FeNiSeTe (P3m1, No. 156), 3/3 superlattice by PET-OMat-S (machine-learned potential) -> formation energy -0.07 eV per atom
ScVSiGe (Pm, No. 6), 1/1 superlattice by DFT-PBE -> formation energy -0.51 eV per atom
SrTiO3 (P4mm, No. 99) by GW (G0W0 from PBE) -> calculated band gap 3.41 eV; vs expt.: SrTiO3 (perovskite): band gap 3.2 eV (n-type anode, band-gap light photon energy)
Pb4S2SeTe (Pm, No. 6) by PET-OMAD-S (machine-learned potential) -> formation energy -0.46 eV per atom
CoO2, nanosheet by PBE+D3(BJ) -> calculated band gap 0.00 eV
Cd2MnNiO4 (P3m1), 2 + 2 superlattice by DFT-PBE (remark: not the ground state) -> magnetic moment 0.84 μB per atom
MnPtTeSe (Pma2, No. 28), 2/2 superlattice by DFT-r2SCAN -> density of states within about 0.4 eV of the Fermi level 0.521 states/eV per atom, spin polarisation near the Fermi level -10.91 %, largest spin moment on one atom 3.782 μB
TiWAl4 (F-43m, No. 216) by DFT-PBE -> formation energy -0.09 eV per atom